compound; space group; system; method; remark; result
PtAu₃Pd₂Cu₆; I4mm, tetragonal; -; DFT-r2SCAN; -; "density ρ 13.72 g/cc; average nearest-neighbor distance ⟨d_NN⟩ 2.629 Å; length of lattice vector a 4.025 Å; c lattice constant 20.62 Å; mean bond length at the Pt site for 12-fold coordination 2.715 Å; mean bond length at the Au site for 12-fold coordination 2.733 Å"
Pt₃Cu₂; R3̄m, rhombohedral; (101̄1) face, 9.4 Å thick layer; PET-MAD-S 1.6 (machine-learned potential); -; surface formation energy 2.14 J/m²
HfNbMn2; Fm-3m; neutral Nb vacancy, 32-atom cell; BEEF-vdW; -; "density of states N(E) averaged over approximately E_F ± 0.4 eV 0.993 states/eV per atom; spin polarization P close to the Fermi level -44.97 %; total magnetic moment per cell 9.041 Bohr magnetons; largest single-site spin moment (m_max) 0.802 Bohr magnetons"
C38-type MnAlGe; -; point defect Ni_{Al}, 1-in-8 replacement; DFT-r2SCAN; -; "density of states N(E) averaged over approximately E_F ± 0.4 eV 0.400 states/eV per atom; spin polarization P close to the Fermi level 5.29 %; total magnetic moment per cell 19.39 Bohr magnetons; largest single-site spin moment (m_max) 2.614 Bohr magnetons"
Fe₄Co; Fmmm, orthorhombic; (010) face, 4.0 Å thick layer; DFT-PBEsol; -; "average nearest-neighbor distance ⟨d_NN⟩ 2.364 Å; separation of the film's two opposite outermost atomic planes 1.954 Å; closest atom–atom distance 2.294 Å"
InAsS; P2₁/m, monoclinic; point defect Si_{As}, 1-in-8 replacement; r2SCAN-L; doubtful: it includes the strain energy of another functional's geometry; substitutional energy 0.70 eV
NbSi3C4; Pm; N substituting for C (site 1 of 8), 1 in 16; DFT-r2SCAN; -; substitutional energy -1.57 eV
Cu3Au-type MnPd₃; -; (111) face, 6.7 Å thick layer; PBEsol+DMFT; -; theoretical bandgap 0.00 eV
Ba₂Rh; P3̄m1, trigonal; point defect Hᵢ⁰, rhodium-rich, 36 atoms/cell; PET-MAD-S 1.6 (machine-learned potential); -; ΔE_f -0.52 eV
Ti₄InN₃; P6₃/mmc, hexagonal; -; LC-ωPBE; doubtful; "theoretical largest spacing between adjacent energy levels near the Fermi level 2.637 eV; theoretical ε(lowest unoccupied) − ε(highest occupied) 2.637 eV"
Ag3BiTe4; C2/m; S substituting for Te (next to 4 Ag and 2 Bi), 1 in 12; DFT (LDA); doubtful: it includes the strain energy of another functional's geometry; substitutional energy -0.46 eV
Ge₃Si₇C₂; P3m1, trigonal; point defect Ge_{Si}⁰ (site 1 of 7), 36-atom supercell, elemental reference states; r2SCAN+D3(BJ); -; ΔE_f 0.17 eV
HgGeS; -; (11-20) film, thickness of about 9 Å, with substitution of the outermost Ge by Si; DFT-HSE06; -; IP 5.42 eV
PtSeTe; P3m1; neutral Te-on-Pt antisite (site 5 of 5), 45-atom cell; DFT-r2SCAN; -; density of states N(E) averaged over approximately E_F ± 0.4 eV 0.329 states/eV per atom
Pb₃SSe₂; P2₁/m, monoclinic; (010) face, 6.4 Å thick layer; DFT-r2SCAN; -; CBM depth below vacuum 3.86 eV
Sc₇Rh₂Se₂; -; (010) film, thickness ≈ 14 Å, indices referred to the ordered cell, Co substituted for the outermost Rh; DFT-PBEsol; -; largest single-site spin moment (m_max) 0.107 Bohr magnetons
BaRhCu2; R-3m; -; r2SCAN+SOC; doubtful: it includes the strain energy of another functional's geometry; formation energy from the elements -0.11 eV/atom
HfZrSbAs; P6₃mc, hexagonal; -; DFT-HSE06; -; density of states N(E) averaged over approximately E_F ± 0.4 eV 0.240 states/eV per atom
Zr₃GeO₈; Fmm2, orthorhombic; point defect P_{O} (3-fold site), 1-in-16 replacement; DFT (LDA); doubtful: it includes the strain energy of another functional's geometry; substitutional energy 9.05 eV
La2NiCu3Si4; P-4m2; Pt substituting for Cu (site 1 of 3), 1 in 9; DFT-r2SCAN; -; density of states N(E) averaged over approximately E_F ± 0.4 eV 0.367 states/eV per atom
BaRuV2O8; P-3m1; (10-10) surface, 9.5 Å film; MACE-MPA-0 (machine-learned potential); -; surface formation energy 0.92 J/m²
SrB₂PtO₆; R3̄, rhombohedral; -; optB86b-vdW; -; "theoretical largest spacing between adjacent energy levels near the Fermi level 2.357 eV; theoretical ε(lowest unoccupied) − ε(highest occupied) 2.357 eV"
TaZn₃; P4/mmm, tetragonal; point defect Ga_{Zn} (next to 4 Ta and 8 Zn), 1-in-24 replacement; DFT (LDA); -; density of states N(E) averaged over approximately E_F ± 0.4 eV 0.293 states/eV per atom
SnMoSe4; Cm; sheet, 4 layers; DFT-HSE06; -; density of states N(E) averaged over approximately E_F ± 0.2 eV 0.303 states/eV per atom
B2 ScPd; -; point defect Oᵢ⁰, 32 atoms per supercell; vdW-DF2; -; density of states N(E) averaged over approximately E_F ± 0.4 eV 0.764 states/eV per atom
YSO; Cmce, orthorhombic; -; MACE-MPA-0 (machine-learned potential); -; formation energy from the elements -2.71 eV/atom
CrMn₃Ni₂; Amm2, orthorhombic; -; MACE-MPA-0 (machine-learned potential); -; θ_D^el 324.1 K
Hg2SeTe; Fdd2; -; DFT (LDA); -; atomic volume 30.9 Å^3/atom
wurtzite CdSe; P63mc; V substituting for Cd, 1 in 18; PET-OMat-S (machine-learned potential); -; substitutional energy 0.99 eV
CdSiAs2; P-4m2; Al substituting for Si, 1 in 8; DFT-HSE06; -; substitutional energy -0.82 eV
Zn2In2PNO2; Pm; -; r2SCAN+D3(BJ); doubtful: it includes the strain energy of another functional's geometry; formation energy from the elements -0.81 eV/atom
Ti8Ir2AgAu; I4/mmm; -; MACE-MPA-0 (machine-learned potential); -; "G_H 65.32 GPa; Young's modulus (Voigt–Reuss–Hill average) 172.2 GPa; maximum zone-centre phonon frequency ω_max of the modelled cell 321.8 cm⁻¹; ΔH_mix relative to Ti₄IrAu (P4/mmm) and Ti₄IrAg (P4/mmm) -6.306 meV/atom; Hill-averaged Poisson ratio 0.318; v_L (polycrystal) 5.177 km s⁻¹"